DFT results

r2SCAN meta-GGA run on RhPdBeAl5 (P-6m2) finished: density = 5.00 g/cc, signed distance to the hull of all other phases (positive above) = 84 meV/atom, atomisation energy per atom = 4.45 eV/atom, electronic density of states at the Fermi level N(EF) = 0.15 per eV per atom
Boltzmann equation in PET-MAD, on a structure that the potential relaxed and DFT didn't run on MgZnO2 (R3m), temperature: 300, grain: 20 finished: κl,avg (grain size 20 nm, 300 K, MLIP-BTE) = 12.55 W m⁻¹ K⁻¹
r²SCAN+U run on NiPd4O5 (P4_2/m) finished: magnetic moment per atom = 0.00 μB/atom
r2SCAN meta-GGA run on Cu2HgSiSe4(001) surface (I-42m) finished: specific surface energy = 0.29 J/m²